orthorhombic TaBi2LaO7 [Imma]
functional: r2SCAN, averaged at 300 K
average hole effective mass: 2.54 m_0

rhombohedral In2Zn3Te6 [R3]
functional: a calculation of effective masses (r2SCAN on HSE06+D3's structure, without spin-orbit coupling)
average hole effective mass: 0.90 m_0
conduction-band density of states effective mass: 0.17 m_0
electron effective mass in the lightest direction: 0.14 m_0
maximum directional electron effective mass: 0.35 m_0
CB to CB+1 separation ΔE at the CBM k-point: 0.75 eV
hole density-of-states effective mass: 1.40 m_0

double perovskite TaScBa2O6
functional: a calculation of effective masses (r2SCAN on HSE06's structure, without spin-orbit coupling)
average hole effective mass: 2.09 m_0
conduction-band density of states effective mass: 2.14 m_0
electron effective mass in the lightest direction: 0.66 m_0
maximum directional electron effective mass: 0.66 m_0
CB to CB+1 separation ΔE at the CBM k-point: 0.00 eV
hole density-of-states effective mass: 6.98 m_0

orthorhombic Ag2BaTe2 [Pnma]
functional: r2SCAN+rVV10, averaged at 300 K
average hole effective mass: 0.50 m_0

orthorhombic ZnNaP [Pnma]
functional: a calculation of effective masses (r2SCAN on HSE06+D3's structure, without spin-orbit coupling)
average hole effective mass: 0.79 m_0
conduction-band density of states effective mass: 1.10 m_0
electron effective mass in the lightest direction: 0.35 m_0
maximum directional electron effective mass: 1.15 m_0
CB to CB+1 separation ΔE at the CBM k-point: 0.00 eV
hole density-of-states effective mass: 1.43 m_0

rhombohedral AlInO3 [R3c]
functional: r2SCAN, averaged at 300 K
average hole effective mass: 2.65 m_0

GeF2 [P212121]
functional: r2SCAN, averaged at 300 K
average hole effective mass: 2.16 m_0

trigonal CdSbBr2 [P-3m1]
functional: r2SCAN+D4, averaged at 300 K
average hole effective mass: 0.37 m_0

MnSbTe2Br [P3m1]
functional: r2SCAN+rVV10, averaged at 300 K
average hole effective mass: 0.78 m_0

tetragonal BiMnLi [P4/nmm]
functional: r2SCAN+rVV10, averaged at 300 K
average hole effective mass: 0.61 m_0

cubic ScBa2SbO6 [Fm-3m]
functional: r2SCAN, averaged at 300 K
average hole effective mass: 2.01 m_0

Ba2Pb [Pnma]
functional: r2SCAN+rVV10, averaged at 300 K
average hole effective mass: 0.46 m_0